Relaxed structures from a DFT study of interstitial H near the interface of GeO2 on Ge(111)

They can include metastable forms and reference structures, such as a clean host or a free molecule. Learned potentials proposed many of the starting structures, and made any amorphous part.

A periodic cell (Ge119H5O64, charge -1), relaxed in r2SCAN:
188
Lattice="12.0419 0 0 -2.007 10.4286 0 0.332 0.7601 27.855" pbc="T T T"
Ge 4.218 0.22 0.789
Ge 6.195 3.698 0.82
Ge 2.102 3.635 0.945
Ge 4.115 7.237 0.866
Ge 11.928 0.315 0.991
Ge -0.009 7.168 0.972
Ge 10.105 3.767 1.141
Ge 8.146 0.251 1.18
Ge 8.18 7.291 1.212
Ge 0.036 9.572 1.483
Ge 4.162 2.536 1.635
Ge 2.096 6.036 1.596
Ge 6.102 6.046 1.623
Ge 0.076 2.592 1.839
Ge 4.094 9.483 1.803
Ge 8.1 2.589 1.866
Ge 10.111 6.05 1.986
Ge 8.091 9.546 2.057
Ge 4.134 2.549 4.128
Ge 2.089 6.039 4.096
Ge 6.109 6.033 4.125
Ge 0.082 9.55 4.06
Ge 4.104 9.517 4.246
Ge 0.097 2.582 4.273
Ge 8.101 2.601 4.302
Ge 10.126 6.041 4.395
Ge 8.116 9.532 4.445
Ge 4.089 4.877 4.946
Ge 2.112 1.406 4.999
Ge 2.058 8.356 4.976
Ge 6.097 1.408 5.061
Ge 10.115 1.455 5.116
Ge 0.129 4.893 5.079
Ge 8.063 4.914 5.112
Ge 6.077 8.317 5.08
Ge 10.165 8.387 5.109
Ge 4.088 4.878 7.416
Ge 2.106 1.409 7.479
Ge 6.109 1.422 7.509
Ge 10.115 1.45 7.545
Ge 0.123 4.885 7.522
Ge 6.078 8.332 7.53
Ge 2.08 8.356 7.467
Ge 8.07 4.912 7.561
Ge 10.14 8.377 7.568
Ge 8.111 0.239 8.308
Ge 4.102 0.255 8.291
Ge 12.117 0.281 8.335
Ge 2.123 3.722 8.341
Ge 6.046 3.738 8.34
Ge 10.111 3.78 8.317
Ge 0.096 7.19 8.346
Ge 4.062 7.158 8.32
Ge 8.091 7.226 8.39
Ge 2.121 10.712 10.738
Ge 2.136 3.738 10.821
Ge 6.045 3.738 10.8
Ge 10.107 3.788 10.756
Ge 0.096 7.174 10.791
Ge 4.082 7.158 10.789
Ge 6.11 10.686 10.756
Ge 10.102 10.71 10.788
Ge 8.07 7.211 10.871
Ge 0.102 9.528 11.444
Ge 0.073 2.634 11.541
Ge 8.085 2.596 11.474
Ge 4.098 9.498 11.508
Ge 4.085 2.532 11.749
Ge 2.08 6.045 11.713
Ge 6.053 6.018 11.733
Ge 10.104 6.085 11.652
Ge 8.097 9.548 11.675
H 4.149 7.404 13.443
Ge 0.079 9.539 13.837
Ge 8.038 2.594 13.876
Ge 4.157 9.026 13.908
Ge 0.062 2.677 13.974
Ge 10.048 6.069 14.116
Ge 6.019 5.968 14.247
Ge 2.04 6.086 14.219
Ge 8.149 9.593 14.172
Ge 4.152 2.415 14.28
Ge 6.261 1.072 14.658
Ge 1.939 1.352 14.736
Ge 10.064 1.569 14.664
Ge 8.075 4.818 14.827
Ge 10.201 8.423 14.775
Ge 1.997 8.496 14.847
Ge -0.007 4.937 14.937
Ge 3.94 4.729 15.039
Ge 6.239 8.311 14.999
O 6.915 0.665 16.305
H 8.285 4.64 16.328
O 1.316 1.092 16.414
O 9.93 2.153 16.36
O 10.647 8.595 16.524
O 1.88 8.964 16.591
O 3.744 4.373 16.788
O 6.576 8.288 16.776
O 4.036 7.342 17.258
Ge -1.251 10.136 17.333
Ge 0.216 5.221 17.398
O 1.49 6.409 17.647
O 6.225 5.606 17.694
Ge 2.44 7.832 17.805
Ge 7.009 1.229 17.932
Ge 10.175 1.478 17.931
O 6.347 2.85 17.938
Ge 5.665 7.258 17.852
O 9.173 10.478 17.933
O 1.139 3.866 18.109
Ge 2.882 3.879 18.201
O 10.927 5.834 18.378
O 8.608 1.143 18.631
O 3.29 2.211 18.567
O -0.095 10.006 18.642
Ge 6.792 4.326 18.734
O 10.973 2.737 18.846
O 8.527 4.379 18.879
O 4.051 10.537 18.852
O 8.578 7.186 19.297
Ge 9.534 5.714 19.397
Ge 2.495 0.979 19.525
O 3.458 4.893 19.531
O 5.813 7.748 19.521
O 2.472 8.355 19.465
Ge 3.105 9.852 20.119
Ge 7.369 7.92 20.325
Ge 11.782 2.548 20.383
O 6.134 4.32 20.36
O 7.696 9.624 20.376
O 1.137 1.52 20.466
O 1.758 10.856 20.591
Ge 4.488 4.591 20.896
O 0.296 4.064 21.024
O 9.931 5.526 21.078
O 10.487 1.887 21.367
O 4.074 9.588 21.537
O 0.413 6.76 21.676
Ge 7.928 10.705 21.717
O 3.93 3.238 21.862
Ge -0.582 5.306 21.9
O 4.545 6.003 21.917
O 7.254 7.111 21.882
O 0.223 9.544 22.585
O 9.26 9.971 22.591
O 6.435 10.786 22.61
Ge 5.882 6.629 22.853
Ge 0.801 7.921 22.903
Ge 3.898 9.024 23.177
H 11.209 4.952 23.343
O 2.499 7.974 23.265
O 2.051 1.839 23.424
H 8.602 0.665 23.514
Ge 3.371 2.984 23.486
O 5.241 8.026 23.679
O 6.363 5.401 24.043
Ge 0.035 10.608 23.964
O 2.767 4.475 24.182
O -0.117 7.47 24.331
Ge 9.169 9.794 24.304
O 3.974 10.329 24.349
O 8.727 8.138 24.541
O 4.63 2.4 24.569
O -1.341 10.262 24.958
O 7.981 10.902 24.953
O 1.294 10.322 25.147
Ge 4.793 0.788 25.27
O 9.952 3.123 25.75
Ge 2.917 5.077 25.812
Ge 6.166 5.478 25.79
Ge 0.414 6.782 25.826
O -0.141 5.126 25.908
O 9.22 5.789 25.878
O 2.148 6.642 25.935
Ge 8.479 7.348 26.057
O 4.514 5.526 26.306
O 6.778 7.035 26.314
Ge 10.119 1.494 26.366
Ge 10.342 4.623 26.58
O 5.19 0.934 26.95
O 6.844 4.273 26.884
O 2.343 3.977 27.038
O -0.161 7.805 27.098
O 11.666 1.355 27.171
H 4.431 8.157 27.205
O 8.704 1.005 27.261
O 8.927 8.42 27.343

A periodic cell (Ge119H5O64, charge -1), relaxed in r2SCAN:
188
Lattice="12.0419 0 0 -2.007 10.4286 0 0.332 0.7601 27.855" pbc="T T T"
Ge 4.26 0.225 0.759
Ge 6.239 3.688 0.79
Ge 4.165 7.231 0.842
Ge 2.143 3.63 0.942
Ge 11.979 0.315 0.959
Ge 0.042 7.17 0.964
Ge 10.15 3.764 1.123
Ge 8.198 0.249 1.165
Ge 8.228 7.285 1.179
Ge 0.089 9.579 1.454
Ge 4.21 2.536 1.62
Ge 2.148 6.035 1.579
Ge 6.154 6.037 1.598
Ge 0.119 2.587 1.829
Ge 8.146 2.588 1.847
Ge 4.142 9.482 1.766
Ge 10.161 6.049 1.965
Ge 8.149 9.541 2.026
Ge 0.153 9.567 4.021
Ge 4.197 2.559 4.111
Ge 2.153 6.048 4.078
Ge 6.174 6.035 4.102
Ge 4.168 9.522 4.209
Ge 0.159 2.588 4.262
Ge 8.164 2.604 4.282
Ge 10.191 6.048 4.374
Ge 8.192 9.536 4.415
Ge 4.153 4.886 4.93
Ge 2.121 8.371 4.942
Ge 2.18 1.415 4.987
Ge 6.159 1.409 5.033
Ge 6.147 8.327 5.039
Ge 10.181 1.457 5.094
Ge 0.195 4.902 5.064
Ge 8.132 4.918 5.09
Ge 10.252 8.401 5.071
Ge 4.165 4.892 7.401
Ge 2.151 8.379 7.431
Ge 2.184 1.429 7.471
Ge 6.182 1.428 7.479
Ge 10.195 1.46 7.524
Ge 0.204 4.9 7.511
Ge 8.154 4.924 7.538
Ge 6.17 8.348 7.487
Ge 10.251 8.399 7.523
Ge 0.158 0.294 8.322
Ge 4.178 0.269 8.286
Ge 8.189 0.252 8.274
Ge 2.202 3.741 8.34
Ge 6.129 3.741 8.307
Ge 10.194 3.788 8.3
Ge 0.191 7.203 8.344
Ge 4.139 7.192 8.258
Ge 8.208 7.258 8.315
Ge 4.213 0.294 10.742
Ge 10.195 3.805 10.739
Ge 4.185 7.181 10.712
Ge 6.203 10.692 10.719
Ge 0.158 0.311 10.779
Ge 2.225 3.761 10.828
Ge 6.13 3.772 10.76
Ge 0.217 7.19 10.801
Ge 8.221 7.269 10.771
Ge 8.16 2.606 11.441
Ge 0.184 9.548 11.461
Ge 4.195 9.498 11.48
Ge 0.157 2.655 11.553
Ge 6.21 6.1 11.558
Ge 10.206 6.102 11.63
Ge 4.18 2.557 11.746
Ge 2.221 6.068 11.731
Ge 8.186 9.574 11.655
Ge 8.153 2.651 13.848
Ge 0.157 9.494 13.861
Ge 4.255 9.46 13.907
Ge 0.147 2.668 13.994
Ge 5.957 5.899 13.97
Ge 10.141 6.037 14.097
Ge 8.15 9.563 14.161
Ge 4.148 2.451 14.288
Ge 2.199 6.075 14.253
Ge 6.304 1.304 14.713
Ge 10.128 1.56 14.697
Ge 8.065 4.916 14.706
Ge 1.983 1.296 14.79
Ge 6.179 8.203 14.793
Ge 10.228 8.398 14.753
Ge 2.19 8.51 14.772
Ge 0.112 4.937 14.946
Ge 3.903 4.635 15.331
H 8.131 4.764 16.226
O 6.932 0.776 16.319
H 5.004 4.856 16.346
O 1.28 1.049 16.44
O 9.954 2.169 16.384
O 10.615 8.576 16.508
O 2.24 9.089 16.497
O 2.641 4.065 16.623
O 6.262 8.184 16.609
Ge -1.324 10.096 17.344
Ge 0.128 5.354 17.385
O 0.981 6.895 17.44
O 3.825 6.956 17.387
O 6.261 5.59 17.82
Ge 5.507 7.169 17.803
Ge 2.361 7.869 17.751
O 9.072 10.412 17.881
Ge 6.965 1.255 17.974
Ge 10.151 1.464 17.954
O 6.23 2.843 18.046
O 10.562 5.798 17.959
Ge 2.549 3.864 18.334
O 8.571 1.191 18.653
O 2.885 2.203 18.721
O 0.92 4.413 18.668
O -0.218 9.935 18.697
O 3.999 10.536 18.844
O 11.059 2.629 18.894
Ge 6.744 4.286 18.867
O 8.471 4.311 19.021
O 8.447 7.188 19.204
Ge 9.45 5.747 19.271
O 3.592 4.822 19.399
O 5.686 7.812 19.421
O 2.408 8.37 19.421
Ge 2.298 0.873 19.675
Ge 3.042 9.848 20.104
Ge 7.239 7.899 20.24
O 7.569 9.597 20.372
Ge 11.652 2.445 20.532
O 6.098 4.26 20.495
O 1.689 10.832 20.611
O 0.938 1.318 20.667
Ge 4.418 4.543 20.902
O 10.046 5.688 20.892
O 0.18 3.879 21.328
O 10.242 1.839 21.377
O 4.029 9.581 21.509
O 0.524 6.647 21.719
Ge 7.793 10.628 21.745
O 3.746 3.212 21.818
O 7.158 7.037 21.773
Ge -0.639 5.316 21.913
O 4.451 5.958 21.924
O 0.216 9.482 22.568
O 9.193 9.951 22.559
O 6.335 10.635 22.699
Ge 5.827 6.581 22.812
Ge 0.836 7.871 22.905
Ge 3.914 9.025 23.158
H 10.92 5.138 23.328
O 2.521 7.974 23.29
O 1.989 1.781 23.45
Ge 3.287 2.947 23.474
O 5.242 7.998 23.643
H 6.517 10.953 23.596
O 6.35 5.372 24.005
Ge 0.024 10.541 23.955
O 2.716 4.441 24.185
O -0.095 7.457 24.335
Ge 9.148 9.752 24.271
O 3.984 10.318 24.343
O 4.599 2.37 24.497
O 8.691 8.098 24.498
O -1.354 10.17 24.934
O 7.993 10.88 24.943
O 1.295 10.287 25.133
Ge 4.782 0.777 25.236
O 9.994 3.111 25.724
Ge 2.917 5.049 25.806
Ge 6.174 5.442 25.755
Ge 0.444 6.775 25.828
O -0.106 5.117 25.903
O 9.253 5.769 25.85
O 2.176 6.626 25.942
Ge 8.486 7.315 26.026
Ge 10.163 1.484 26.343
O 4.526 5.476 26.279
O 6.788 6.994 26.292
Ge 10.375 4.608 26.562
O 5.193 0.967 26.908
O 6.869 4.247 26.852
O 2.358 3.954 27.042
O 11.717 1.354 27.137
O -0.124 7.807 27.095
O 8.751 1.007 27.247
H 4.477 8.141 27.179
O 8.946 8.397 27.3

A periodic cell (Ge119H5O64, charge -1), relaxed in r2SCAN:
188
Lattice="12.0419 0 0 -2.007 10.4286 0 0.332 0.7601 27.855" pbc="T T T"
Ge 4.229 0.209 0.797
Ge 6.209 3.703 0.806
Ge 2.117 3.635 0.936
Ge 4.127 7.24 0.856
Ge 11.935 0.317 0.974
Ge 0.003 7.167 0.968
Ge 10.113 3.767 1.134
Ge 8.151 0.25 1.172
Ge 8.196 7.296 1.2
Ge 0.043 9.572 1.471
Ge 4.178 2.535 1.62
Ge 2.11 6.037 1.585
Ge 6.117 6.05 1.606
Ge 0.088 2.592 1.824
Ge 4.106 9.479 1.807
Ge 8.108 2.588 1.854
Ge 10.123 6.049 1.977
Ge 8.101 9.549 2.044
Ge 0.094 9.55 4.043
Ge 4.148 2.549 4.113
Ge 2.102 6.038 4.083
Ge 6.121 6.03 4.107
Ge 4.118 9.514 4.244
Ge 0.112 2.577 4.259
Ge 8.112 2.597 4.288
Ge 10.139 6.037 4.382
Ge 8.131 9.529 4.43
Ge 4.101 4.877 4.934
Ge 2.13 1.404 4.987
Ge 6.107 1.407 5.049
Ge 2.068 8.355 4.96
Ge 10.128 1.451 5.098
Ge 0.143 4.888 5.063
Ge 8.075 4.91 5.092
Ge 6.092 8.313 5.061
Ge 10.182 8.384 5.088
Ge 4.099 4.878 7.405
Ge 2.086 8.353 7.449
Ge 2.125 1.409 7.468
Ge 6.117 1.422 7.495
Ge 10.126 1.446 7.525
Ge 0.137 4.876 7.505
Ge 8.082 4.91 7.536
Ge 6.097 8.329 7.506
Ge 10.158 8.372 7.542
Ge 4.118 0.246 8.286
Ge 8.119 0.234 8.281
Ge 0.091 0.277 8.302
Ge 2.137 3.721 8.335
Ge 6.06 3.738 8.322
Ge 10.12 3.775 8.292
Ge 0.108 7.179 8.328
Ge 4.075 7.167 8.292
Ge 8.111 7.225 8.36
Ge 10.105 3.785 10.726
Ge 2.139 10.686 10.738
Ge 6.123 10.663 10.726
Ge 10.119 10.717 10.746
Ge 2.142 3.734 10.818
Ge 6.05 3.77 10.779
Ge 4.112 7.143 10.756
Ge 0.109 7.159 10.772
Ge 8.079 7.212 10.828
Ge 8.074 2.581 11.426
Ge 0.103 9.515 11.414
Ge 0.067 2.63 11.516
Ge 4.121 9.464 11.516
Ge 10.101 6.078 11.627
Ge 8.123 9.547 11.625
Ge 4.11 2.527 11.716
Ge 2.108 6.048 11.702
Ge 6.076 6.043 11.745
Ge 8.093 2.642 13.826
Ge 0.071 9.435 13.801
Ge 0.065 2.655 13.95
Ge 4.221 9.417 13.952
Ge 9.983 6.019 14.089
Ge 8.113 9.557 14.107
Ge 4.101 2.337 14.235
Ge 5.767 5.826 14.233
Ge 1.998 6.114 14.208
Ge 10.065 1.532 14.642
Ge 1.905 1.237 14.692
Ge 6.279 1.273 14.713
Ge 10.163 8.371 14.745
Ge 7.955 4.866 14.758
Ge 6.197 8.192 14.812
Ge 2.102 8.515 14.761
Ge -0.061 4.934 14.916
Ge 3.318 4.361 15.325
H 1.952 3.634 15.706
H 8.207 4.624 16.247
O 6.852 0.758 16.335
O 9.896 2.116 16.333
O 1.279 1.029 16.374
O 10.614 8.547 16.494
O 1.969 9.012 16.5
O 6.508 8.305 16.604
O 3.878 4.44 17.033
O 4.033 7.318 17.235
Ge -1.295 10.086 17.306
Ge 0.203 5.232 17.39
O 1.448 6.476 17.446
O 6.331 5.675 17.668
Ge 2.444 7.852 17.728
Ge 5.682 7.297 17.762
Ge 10.153 1.449 17.908
O 9.121 10.428 17.885
Ge 6.977 1.281 17.976
O 6.321 2.898 18.02
O 1.131 3.955 18.218
Ge 2.868 3.875 18.335
O 10.957 5.877 18.407
O 8.588 1.157 18.63
O 3.212 2.175 18.595
O -0.148 9.966 18.626
Ge 6.815 4.396 18.74
O 10.991 2.695 18.804
O 8.552 4.41 18.888
O 4.015 10.574 18.866
O 8.6 7.231 19.289
Ge 9.548 5.757 19.403
O 5.833 7.832 19.422
O 2.44 8.356 19.395
Ge 2.431 0.926 19.538
O 3.372 4.851 19.711
Ge 3.068 9.832 20.099
Ge 7.361 7.968 20.278
Ge 11.75 2.541 20.371
O 6.16 4.454 20.366
O 7.695 9.67 20.351
O 1.077 1.473 20.483
O 1.704 10.803 20.594
O 0.272 4.048 21.023
Ge 4.528 4.618 20.973
O 9.935 5.571 21.088
O 10.432 1.921 21.351
O 4.047 9.54 21.506
O 0.442 6.741 21.69
Ge 7.898 10.732 21.708
O 7.238 7.179 21.845
Ge -0.583 5.304 21.903
O 4.11 3.224 21.952
O 4.548 6.042 21.974
O 0.212 9.525 22.594
O 9.241 10.007 22.574
O 6.402 10.79 22.597
Ge 5.907 6.686 22.863
Ge 0.806 7.909 22.917
Ge 3.892 9.035 23.168
H 11.205 4.946 23.345
O 2.499 7.983 23.301
O 2.111 1.833 23.393
H 8.561 0.659 23.506
Ge 3.419 2.985 23.525
O 5.254 8.075 23.694
O 6.423 5.457 24.038
Ge 0.05 10.611 23.958
O 2.776 4.478 24.179
O -0.118 7.454 24.338
Ge 9.168 9.819 24.285
O 3.956 10.376 24.299
O 8.742 8.158 24.527
O 4.619 2.423 24.684
O -1.345 10.301 24.937
O 7.971 10.911 24.943
O 1.292 10.319 25.158
Ge 4.795 0.778 25.294
O 9.943 3.131 25.742
Ge 2.94 5.088 25.806
Ge 6.195 5.504 25.782
Ge 0.423 6.771 25.831
O -0.122 5.112 25.922
O 9.251 5.811 25.863
O 2.157 6.643 25.943
Ge 8.508 7.368 26.047
O 4.538 5.559 26.278
O 6.809 7.054 26.326
Ge 10.113 1.502 26.356
Ge 10.347 4.626 26.575
O 6.861 4.287 26.87
O 5.222 0.851 26.969
O 2.382 3.978 27.03
O -0.154 7.801 27.097
O 11.662 1.368 27.159
H 4.44 8.168 27.197
O 8.701 1.006 27.253
O 8.957 8.436 27.337

A periodic cell (Ge119H5O64, charge -1), relaxed in r2SCAN:
188
Lattice="12.0419 0 0 -2.007 10.4286 0 0.332 0.7601 27.855" pbc="T T T"
Ge 4.211 0.21 0.817
Ge 6.191 3.704 0.798
Ge 2.1 3.636 0.937
Ge 4.107 7.241 0.858
Ge 11.919 0.317 0.979
Ge -0.018 7.164 0.959
Ge 10.097 3.77 1.122
Ge 8.133 0.253 1.169
Ge 8.176 7.295 1.19
Ge 0.023 9.565 1.473
Ge 4.16 2.537 1.625
Ge 2.09 6.035 1.583
Ge 6.097 6.048 1.603
Ge 0.069 2.594 1.821
Ge 8.092 2.591 1.85
Ge 4.092 9.477 1.815
Ge 10.101 6.049 1.972
Ge 8.08 9.546 2.039
Ge 0.07 9.532 4.041
Ge 4.129 2.538 4.117
Ge 2.081 6.028 4.081
Ge 6.103 6.02 4.105
Ge 4.101 9.504 4.25
Ge 0.093 2.572 4.254
Ge 8.097 2.588 4.289
Ge 10.116 6.029 4.38
Ge 8.108 9.521 4.426
Ge 4.082 4.867 4.93
Ge 2.105 1.385 4.975
Ge 2.049 8.342 4.958
Ge 6.09 1.397 5.052
Ge 10.116 1.441 5.098
Ge 0.12 4.883 5.064
Ge 8.054 4.9 5.095
Ge 6.074 8.299 5.066
Ge 10.153 8.375 5.092
Ge 2.091 1.373 7.45
Ge 4.075 4.857 7.399
Ge 2.061 8.334 7.446
Ge 6.097 1.399 7.5
Ge 10.124 1.428 7.527
Ge 0.114 4.867 7.507
Ge 8.06 4.891 7.544
Ge 6.074 8.309 7.511
Ge 10.126 8.355 7.548
Ge 4.085 0.226 8.276
Ge 12.116 0.247 8.345
Ge 2.11 3.681 8.3
Ge 6.035 3.717 8.321
Ge 10.101 3.756 8.295
Ge 4.05 7.144 8.291
Ge 0.077 7.174 8.33
Ge 6.108 10.65 8.269
Ge 8.082 7.201 8.376
Ge 10.09 3.759 10.73
Ge 2.08 10.643 10.723
Ge 6.125 10.646 10.708
Ge 2.121 3.679 10.769
Ge 6.014 3.709 10.78
Ge 4.054 7.123 10.758
Ge 0.069 7.172 10.77
Ge 10.122 10.667 10.809
Ge 8.062 7.194 10.854
Ge 8.058 2.56 11.429
Ge 4.105 9.471 11.441
Ge 0.052 2.6 11.522
Ge 2.039 5.98 11.625
Ge 10.089 6.05 11.63
Ge 0.098 9.484 11.575
Ge 4.069 2.472 11.711
Ge 6.032 6 11.693
Ge 8.093 9.521 11.678
Ge 8.081 2.595 13.831
Ge 4.241 9.499 13.845
Ge 0.066 2.61 13.954
Ge 0.358 9.325 13.987
Ge 1.977 5.981 14.094
Ge 10.041 6.061 14.093
Ge 4.036 2.36 14.243
Ge 5.98 5.914 14.201
Ge 8.136 9.492 14.18
Ge 1.879 1.169 14.699
Ge 6.224 1.302 14.734
Ge 10.062 1.488 14.654
Ge 10.269 8.416 14.744
Ge 8.064 4.817 14.789
Ge 3.899 4.678 14.949
Ge -0.045 4.875 14.92
Ge 6.101 8.276 14.899
Ge 2.588 8.216 15.012
H 3.783 7.365 15.653
O 6.864 0.786 16.334
O 9.869 2.125 16.325
H 8.21 4.632 16.295
O 1.161 1.041 16.358
O 10.531 8.552 16.536
O 2.248 9.084 16.605
O 3.773 4.433 16.727
O 6.156 8.325 16.71
Ge -1.353 10.095 17.325
Ge 0.22 5.324 17.356
O 1.166 6.794 17.382
O 6.279 5.656 17.725
Ge 10.141 1.499 17.914
O 3.842 6.998 17.95
Ge 5.546 7.242 17.934
Ge 2.363 7.924 17.916
O 9.077 10.457 17.928
Ge 6.962 1.264 17.991
O 6.255 2.869 18.072
Ge 2.951 3.87 18.139
O 1.227 4.113 18.161
O 3.163 2.139 18.284
O 10.917 5.814 18.366
O -0.166 9.995 18.614
O 8.579 1.22 18.651
O 11.039 2.754 18.745
Ge 6.811 4.363 18.769
O 8.549 4.376 18.842
O 4.078 10.488 18.88
O 8.624 7.204 19.291
Ge 2.45 1.005 19.415
Ge 9.541 5.714 19.388
O 5.885 7.836 19.54
O 3.549 4.677 19.576
O 2.213 8.519 19.554
Ge 3.029 9.948 20.148
Ge 11.785 2.602 20.319
Ge 7.435 7.956 20.325
O 1.148 1.592 20.402
O 6.249 4.412 20.429
O 7.799 9.652 20.372
O 3.755 0.643 20.517
Ge 4.584 4.562 20.95
O 0.294 4.102 20.994
O 9.921 5.522 21.075
O 10.478 1.941 21.285
O 3.977 9.697 21.579
O 0.402 6.783 21.666
Ge 7.971 10.756 21.697
Ge -0.587 5.324 21.891
O 4.562 6.033 21.89
O 7.296 7.155 21.89
O 4.126 3.223 21.972
O 0.292 9.572 22.578
O 9.318 10.079 22.596
O 6.469 10.811 22.575
Ge 5.901 6.666 22.824
Ge 0.819 7.929 22.895
Ge 3.884 9.042 23.189
H 11.219 4.963 23.335
O 2.515 7.952 23.28
O 2.114 1.855 23.427
H 8.622 0.669 23.489
Ge 3.438 2.99 23.543
O 5.26 8.069 23.639
O 6.356 5.431 24.024
Ge 0.073 10.624 23.965
O 2.803 4.492 24.187
O -0.112 7.489 24.319
Ge 9.197 9.838 24.298
O 3.987 10.327 24.383
O 8.76 8.176 24.515
O 4.646 2.414 24.684
O 7.986 10.916 24.95
O -1.31 10.289 24.956
O 1.312 10.319 25.165
Ge 4.813 0.777 25.318
O 9.936 3.137 25.739
Ge 2.932 5.103 25.815
Ge 6.171 5.509 25.771
O 9.228 5.813 25.849
Ge 0.411 6.789 25.812
O -0.142 5.131 25.889
O 2.144 6.657 25.94
Ge 8.493 7.377 26.025
O 4.525 5.569 26.309
O 6.791 7.068 26.282
Ge 10.104 1.511 26.36
Ge 10.336 4.64 26.56
O 6.848 4.299 26.863
O 5.217 0.874 26.997
O 2.356 3.99 27.029
O -0.177 7.798 27.089
O 8.688 1.014 27.249
O 11.652 1.37 27.163
H 4.422 8.176 27.199
O 8.934 8.435 27.327

A periodic cell (Ge119H5O64, charge -1), relaxed in r2SCAN:
188
Lattice="12.0419 0 0 -2.007 10.4286 0 0.332 0.7601 27.855" pbc="T T T"
Ge 6.237 3.685 0.779
Ge 4.156 7.223 0.849
Ge 4.243 0.16 0.851
Ge 2.147 3.611 0.939
Ge 11.956 0.298 0.97
Ge 0.03 7.138 0.956
Ge 10.138 3.738 1.118
Ge 8.163 0.236 1.167
Ge 8.225 7.274 1.184
Ge 0.055 9.543 1.467
Ge 4.212 2.513 1.606
Ge 2.141 6.013 1.571
Ge 6.145 6.03 1.592
Ge 0.113 2.574 1.813
Ge 8.131 2.573 1.842
Ge 4.139 9.45 1.827
Ge 10.148 6.022 1.96
Ge 8.116 9.531 2.019
Ge 0.126 9.542 4.014
Ge 4.187 2.541 4.096
Ge 2.132 6.024 4.064
Ge 6.156 6.021 4.096
Ge 0.14 2.571 4.242
Ge 4.161 9.5 4.247
Ge 8.143 2.593 4.272
Ge 10.168 6.031 4.364
Ge 8.159 9.527 4.401
Ge 4.135 4.869 4.916
Ge 2.101 8.344 4.922
Ge 2.161 1.397 4.955
Ge 6.145 1.398 5.03
Ge 0.169 4.881 5.047
Ge 10.214 8.39 5.041
Ge 10.157 1.446 5.075
Ge 8.11 4.903 5.082
Ge 6.133 8.306 5.05
Ge 2.156 1.413 7.428
Ge 4.135 4.879 7.386
Ge 2.121 8.358 7.396
Ge 6.153 1.421 7.468
Ge 10.159 1.451 7.5
Ge 0.161 4.881 7.489
Ge 8.121 4.911 7.527
Ge 6.142 8.337 7.488
Ge 10.201 8.397 7.481
Ge 4.147 0.246 8.233
Ge 4.11 7.181 8.241
Ge 8.157 0.246 8.265
Ge 0.125 0.292 8.282
Ge 2.163 3.72 8.296
Ge 6.096 3.732 8.3
Ge 10.151 3.768 8.295
Ge 0.137 7.201 8.266
Ge 8.176 7.243 8.297
Ge 0.123 0.324 10.734
Ge 10.138 3.779 10.739
Ge 0.141 7.2 10.696
Ge 4.131 7.175 10.693
Ge 8.168 7.256 10.747
Ge 2.163 10.716 10.673
Ge 6.16 10.689 10.712
Ge 6.073 3.747 10.754
Ge 2.185 3.751 10.768
Ge 0.139 9.546 11.379
Ge 4.142 9.496 11.445
Ge 8.094 2.593 11.474
Ge 0.125 2.662 11.539
Ge 6.157 6.079 11.539
Ge 2.119 6.074 11.596
Ge 10.167 6.093 11.562
Ge 8.165 9.57 11.602
Ge 4.119 2.532 11.709
Ge 0.156 9.527 13.772
Ge 8.073 2.609 13.9
Ge 4.178 9.491 13.873
Ge 0.131 2.694 13.994
Ge 6.094 5.989 13.98
Ge 10.158 6.063 14.016
Ge 2.253 6.023 14.061
Ge 8.173 9.585 14.095
Ge 4.095 2.608 14.242
Ge 10.11 1.567 14.643
Ge 8.142 4.896 14.726
Ge 6.158 8.327 14.737
Ge 2.13 8.421 14.655
Ge 10.248 8.411 14.694
Ge 1.989 1.319 14.754
Ge 6.142 1.31 14.756
Ge 0.151 5.022 14.871
Ge 4.184 4.91 15.123
H 8.253 4.823 16.243
O 9.916 2.118 16.343
O 6.406 0.633 16.422
O 1.346 0.983 16.415
O -1.341 8.513 16.447
O 1.969 8.888 16.41
O 6.235 8.428 16.55
Ge -1.3 10.038 17.295
Ge 0.166 5.397 17.351
O 3.891 7.036 17.422
O 6.625 3.057 17.61
H 3.777 5.31 17.637
O 6.355 5.783 17.598
Ge 5.595 7.346 17.739
O 9.059 10.312 17.734
O 3.825 4.345 17.787
Ge 2.376 7.89 17.769
Ge 10.078 1.315 17.868
Ge 6.873 1.36 17.925
O 10.595 5.728 17.984
O 1.198 6.659 18.044
O 0.905 4.002 18.167
O 8.477 0.915 18.44
Ge 6.71 4.44 18.65
O -0.304 9.856 18.729
O 2.797 2.077 18.778
Ge 2.511 3.789 18.781
O 10.844 2.489 18.898
O 5.841 0.908 19.248
O 8.369 4.529 19.186
O 8.54 7.379 19.158
Ge 9.465 5.883 19.291
O 2.649 8.674 19.28
O 5.769 7.93 19.372
Ge 2.169 0.779 19.747
O 5.808 4.262 20.122
Ge 7.309 8.023 20.219
Ge 3.031 10.114 20.166
O 2.82 4.517 20.357
O 7.573 9.731 20.401
Ge 11.511 2.417 20.498
O 0.786 1.277 20.684
O 1.516 10.757 20.754
O 10.085 5.943 20.907
O 0.076 3.966 20.98
Ge 4.393 4.487 21.094
O 10.182 1.929 21.522
O 4.023 9.682 21.526
O 0.621 6.625 21.72
O 7.218 7.11 21.724
Ge -0.604 5.345 21.825
Ge 7.75 10.697 21.833
O 4.559 6.005 21.931
O 4.436 3.14 22.213
O 0.148 9.413 22.61
O 9.162 9.981 22.583
Ge 5.918 6.652 22.808
O 6.29 10.672 22.774
Ge 0.873 7.844 22.924
H 11.018 5.01 23.233
Ge 3.943 9.07 23.154
O 2.558 8.008 23.293
O 2.215 1.749 23.372
Ge 3.503 2.897 23.649
O 5.3 8.067 23.616
H 6.485 10.897 23.697
O 6.455 5.45 24.002
Ge 0.083 10.535 23.951
O 2.808 4.407 24.205
O -0.068 7.376 24.33
Ge 9.191 9.779 24.293
O 3.998 10.34 24.364
O 8.826 8.102 24.514
O 4.584 2.346 24.914
O -1.335 10.319 24.921
O 7.972 10.822 24.99
O 1.316 10.193 25.147
Ge 2.797 11.092 25.377
O 9.982 3.087 25.711
Ge 2.98 5.057 25.814
Ge 6.233 5.49 25.751
O 9.289 5.763 25.849
Ge 0.459 6.718 25.835
O -0.079 5.058 25.928
O 2.194 6.609 25.945
Ge 8.559 7.326 26.035
O 4.579 5.553 26.252
O 6.854 7.036 26.294
Ge 10.128 1.469 26.358
Ge 10.381 4.576 26.56
O 6.894 4.271 26.842
O 2.426 3.947 27.036
O 3.228 11.07 27.046
O -0.128 7.761 27.085
O 8.697 1.019 27.246
O 11.679 1.346 27.156
H 4.477 8.161 27.191
O 8.997 8.403 27.321
